r2SCAN on HSE06 geometries predicts that a pair made of Si-site Ti and Si on the C site in 4H-SiC (P6_3mc) (4H polytype, charge +1, spin 1/2, on the quasi-cubic site of C and the quasi-cubic site of Si, about C3v symmetry, nucleus: Si with 4 C at 1.89 to 1.90 Å, 3.36 Å from the atom with the most spin) (remark: the isotropic part lacks core polarization) has a ²⁹Si isotropic hyperfine coupling constant of -15.6 MHz and an anisotropic HF interaction constant b for ²⁹Si (defined by A∥ = a + 2b) of -0.32 MHz.
GGA-PBEsol predicts that Mg replacing Al at the coincidence interface of RuAl(110) with O-terminated α-quartz SiO2(0001) (one solute atom per 1.26 nm², matched at 10:6 surface cells, rotated by 0°, SiO2 strained by 1.1% and -1%) (remark: not checked against measurements; an idealized interface, with no sites tried inside the SiO2; the partner has distorted; the interface was relaxed in a higher electronic state) has a solute segregation energy to the energetically preferred site from a substitutional site in bulk RuAl (negative if bound) of -2.09 eV.
HSE06 on r2SCAN geometries gives a Ga atom (neighbours O at 1.86, 1.87 and 1.90 Å; H at 1.61 Å; nearest metal Ga at 3.18 Å; 1.61 Å from the defect) at an O vacancy holding one H (charge +1; as H on metal; the missing O was bonded to 3 In and 1 Ga; nearest metals Ga at 1.9 Å, In at 2.3 Å, In at 2.6 Å, In at 2.7 Å and Ga at 3.6 Å) in a-InGaO (In:Ga = 1:1) (remark: such values missed their lab check; a learned potential made the glass) a ⁷¹Ga quadrupole coupling constant (C_Q) of 13.8 MHz and an EFG tensor asymmetry of 0.45.
DD-PBE0 on HSE06 geometries predicts that Si-site Hg in β-Si3N4 (charge +1, spin 3/2, about C1 symmetry, nucleus: Si with 4 N at 1.71 to 1.74 Å, 3.66 Å from the atom with the most spin) (remark: the ground state is unsure) has a Voronoi atomic spin population ρ of 0.002 electrons.
r2SCAN ΔSCF on r2SCAN+rVV10 geometries gives a Cl atom (in Cl2Si; bonded to Si, and to Al of the surface; Cl-Si 2.17 Å, Cl-surface Al 2.39 Å) of the adsorbed product of the step SiCl3* → SiCl2* + Cl* (earlier: Si2Cl6 dissociates at its bond to SiCl3; SiCl3 = trichlorosilyl) on clean α-Al2O3(0001) slab (coverage 0.73 per nm²) (remark: not checked against measurements; the product may have lower forms) a Cl 2p3/2 BE shift (reference: Cl attached to Si in Si2Cl6 vapor) of -0.50 eV, an initial-state contribution to the chlorine 2p3/2 chemical shift from chlorine bonded to silicon in Si2Cl6 vapour of 0.65 eV and a final-state relaxation contribution to the Cl 2p3/2 chemical shift from chlorine bonded to silicon in the free Si2Cl6 molecule of -1.15 eV.
r2SCAN+rVV10 predicts that the reaction Si-Si + CH3OH → Si-OCH3 + H-Si of one molecule with one Si-Si bond in hydrogenated amorphous silicon carbide (SiC:H) with 42% H (modelled as Si40C44H60) (at one 2.47 Å bond picked as typical, with the attacked Si bonded to 3 C and 1 Si, and the leaving Si to 3 C and 1 Si at angles of 101°, 110° and 119° to the bond, at the transition state) (remark: the glass is a bond-switching model) has an imaginary-mode wavenumber with the rest of the host held rigid of 322 cm^-1, a r(Si_attacked···Si_leaving) of 3.02 Å, a separation between the Si under attack and the incoming molecule's O of 1.97 Å, a r(O_mol···H_transferred) of 1.06 Å and an internuclear distance r from the migrating H to the leaving-group Si of 2.05 Å.
r²SCAN gives oxygen vacancy with incorporated nitrogen near the interface between amorphous HfO2 and the amorphous In3GaZn2O8 beneath it (2.9 Å into the amorphous In3GaZn2O8 from interface 1) (remark: one site in one model; the glass itself may hold the carrier; includes a wider rearrangement of the stack; its depth differs with its charge; the same calculation in HSE06 missed its lab check) a thermodynamic transition level ε(+4/+3) relative to the valence band maximum of amorphous In3GaZn2O8 of 0.21 eV.
r2SCAN on r2SCAN+rVV10 geometries gives a C atom (in C2H3O2; bonded to 2 O and C) of reacted acetic acid (split into C2H3O2 (on Zr) and H (on O)) on hydroxylated m-ZrO2(001) slab with 7.5 bridge-bonded OH per nm² of surface (coverage 0.93 per nm²) (remark: other products may be lower) a Bader charge on C in the ground state of 1.64 e.
LAK ΔSCF on r2SCAN geometries gives an O atom (neighbours Zn at 1.88 Å (which has 4 O), Zn at 1.91 Å (3 O), Zn at 1.97 Å (4 O); 2.32 Å from the defect) at an O vacancy with one H 3.4 Å away (charge -1; as H on metal; the missing O was bonded to 4 Zn; the metals nearest to the vacant site are In at 1.8 Å, Zn at 1.9 Å, Zn at 1.9 Å, Zn at 2.7 Å and Zn at 3.1 Å) in a-InZnO (In:Zn = 1:3) (remark: not checked against measurements; a learned potential made the glass; it may ionize in a larger cell; metals trap two of the electrons, and in HSE06 such forms are almost never as stable as charge +1; without the cell's charged background, about 0.2 eV higher per unit of positive charge) an O 1s BE shift vs. mean O BE of the defect-free film of -1.38 eV.
r2SCAN+rVV10 predicts that the reaction Si-O + H2 → Si-H + H-O of one molecule with one Si-O bond in amorphous SiO2 of ordinary density, built by bond switching (at one 1.62 Å bond picked for a low transition state, with the attacked Si bonded to 4 O, and the leaving O to 2 Si at an angle of 122° to the bond) (remark: the glass is a bond-switching model) has a ΔE_ZPE (free gas + empty glass → pre-reactive complex) of 0.07 eV.
harmonic transition-state theory on r2SCAN+rVV10//rev-vdW-DF2 predicts that *CH3OH → *CH2OH + *H on Rh(111) predosed with fluorine to 11.9 atoms nm⁻² (1.01 nm² cell) (remark: the same calculation in rev-vdW-DF2 missed its lab check on clean surfaces' barriers; the barrier may be too high, as the path starts above the reactants' lowest state; only an estimate, as no saddle converged; the slab's lower magnetic state isn't used) has a lg(k_fwd/s⁻¹) at 200 °C of -1.5, a lg(k_fwd/s⁻¹) at 300 °C of 0.9 and a lg(k_fwd/s⁻¹) at 400 °C of 2.6.
r²SCAN predicts that B in an interstitial position in Ta (Im-3m) (most stable site, B next to 6 Ta, B taken from α-rhombohedral B) (remark: this method missed its lab check on heats of solution) has a heat of solution without zero-point correction of -0.08 eV.
HSE06 ΔSCF on r2SCAN geometries gives a pair made of H in an interstitial position and Ga-site Zn in CuAu-type GaInAs2 (In and Ga in alternate (001) planes (the real alloy is mostly random), charge 0, atom: Zn with 3 As at 2.39 to 2.42 Å, part of the defect) (remark: such values missed their lab check, which had only other elements; one k-point can split like atoms by about 0.3 eV) a ΔEB(Zn 2p) relative to Zn_Ga (q = -1) of 0.72 eV.
r2SCAN+rVV10//rev-vdW-DF2 gives the reaction Cu(C2H5)* → Cu* + C2H5* on Al/Cu-terminated θ-CuAl2(101) (remark: the same calculation in rev-vdW-DF2 missed its lab check) a transition-state energy relative to the adsorbed reactant of 0.06 eV.
G0W0@ωB97X-D3(BJ)//ωB97X-D3(BJ) predicts that gaseous P(OEt)2 (name: diethoxophosphorus) (remark: not checked against measurements) has a binding energy of occupied level 7 counted down from the HOMO, degenerate levels counted once of 12.4 eV, a binding energy of occupied level 8 counted down from the HOMO, degenerate levels counted once of 12.9 eV, a binding energy of occupied level 9 counted down from the HOMO, degenerate levels counted once of 13.4 eV, a binding energy of occupied level 10 counted down from the HOMO, degenerate levels counted once of 13.9 eV, a binding energy of occupied level 11 counted down from the HOMO, degenerate levels counted once of 14.5 eV and a binding energy of occupied level 12 counted down from the HOMO, degenerate levels counted once of 14.7 eV.
BEEF-vdW on rescaled rev-vdW-DF2 geometries predicts that the S_Sc defect in the topmost plane of the Sc-terminated (010) surface of ScSi (axes c < a < b, S relaxes off the site) (remark: the same calculation in rev-vdW-DF2 missed its lab check on pure metals; metastable, as the impurity lies over 1 eV lower away from the site) has a S-for-Sc substitutional energy with μ(S) = E(H2S, gas) − E(H2, gas) and μ(Sc) = E(solid Sc) per atom of 1.16 eV and a segregation energy ΔE_seg referenced to a like site 4.8 Å beneath the surface (negative values favour this site) of -1.25 eV.
BEEF-vdW on rev-vdW-DF2 geometries predicts that an ordered monolayer of the amine C6H7N (R-NH2 → RNH2*, R = phenyl) on unmodified aluminum (111) (4.84 molecules per nm², 2 per cell) (remark: not checked against measurements) has a bare-substrate work function of 4.28 eV.
HSE06-D3(BJ)//r2SCAN+rVV10 gives the reaction Zn(C2H5)2(g) + H* → ZnC2H5* + C2H6(g) (exchange with a surface group; the molecule's C atom bonds to the surface group's H atom, and the rest of the molecule stays on the surface) at a surface N adatom on H-terminated GaN(0001)-(2×2) with N adatoms (1.05 nm² cell) (remark: not checked against measurements) a pre-reaction adsorption energy, negative when bound of -0.82 eV, an energy of the separated products relative to the separated reactants of -0.98 eV, a reaction energy to the adsorbed product state, referenced to the separated reactants, before desorption of -1.33 eV and a desorption energy of the gaseous product of 0.35 eV.
HSE predicts that a pair made of a Hf-site vacancy and Hf-site W in m-HfO2 (charge -3, spin 1/2, about C1 symmetry, nucleus: O with 1 W at 1.81 Å and 1 Hf at 2.06 Å, 1.81 Å from the atom with the most spin) has a ¹⁷O isotropic hyperfine coupling constant of 2.65 MHz, a ¹⁷O anisotropic HFCC A_aniso (A∥ = A_iso + 2A_aniso) of 2.74 MHz, an oxygen-17 quadrupole coupling constant (QCC) of 2.70 MHz, an asymmetry parameter of the electric-field-gradient (EFG) tensor of 0.47, a Voronoi atomic spin population ρ of 0.001 electrons and an atomic p spin population ρp (PAW sphere) of -0.013 electrons.
PW6B95-D3(BJ)//ωB97X-D3(BJ) gives the post-reaction complex for the gas-phase ligand metathesis RuF5 + BCl3 → RuClF4 + BCl2F (quartet) (remark: not checked against measurements) a relative enthalpy at 298 K (vs. separated reactants) of -131.0 kJ/mol.
r2SCAN molecular dynamics predicts that the Si PKA in Si2N2O (sinoite structure, axes c < b < a, bonded to 3 N and 1 O, 200-atom cell at 0 K, kicked along [0.15 0.22 -1], 48° from pointing at a bonded neighbour, on a line that passes 0.8 Å from the N atom 3.1 Å ahead, one trajectory after a recoil of 61.6 eV) has a number of displaced atoms remaining (interstitial, off-site or antisite) of 2, a number of atoms relocated to another lattice site of their own species of 1 and a final displacement of the primary knock-on atom of 0.3 Å.
RPBE//rev-vdW-DF2 predicts that the reaction PtO(MeCp)* → PtO* + (MeCp)* on Pt(111) (remark: an adsorbate's ring lies on the surface, and has nearly left its metal; the barrier may be far too high, as the path may not begin at the reactant's lowest pose) has a transition-state energy relative to the adsorbed reactant of 0.45 eV.
PBEsol on HSE06 geometries predicts that W on Hf's site next to interstitial H in HfZrO4 (Pc) (polar orthorhombic phase, Hf and Zr in alternate (001) planes, charge -1, spin 1, about C1 symmetry, nucleus: H with 1 W at 1.70 Å and 1 Zr at 2.03 Å, part of the defect, 1.7 Å from the atom with the most spin) has an isotropic hyperfine constant a of the ¹H nucleus of -25.2 MHz, a ¹H dipolar hyperfine coupling T (A∥ = a_iso + 2T) of 8.78 MHz and a Voronoi atomic spin population ρ of 0.082 electrons.
HISS predicts that a pair made of O in an interstitial position and a Ge-site vacancy in zincblende SiGe (an ordered alloy, net spin 0 μB at charge 0 and 1 μB at charge -1, in a metastable form at charge -1) (remark: from an extrapolated curve; such barriers missed their lab check, and real ones can be far lower) has a classical barrier for electron capture at charge state 0 (configuration-coordinate diagram) of 0.20 eV.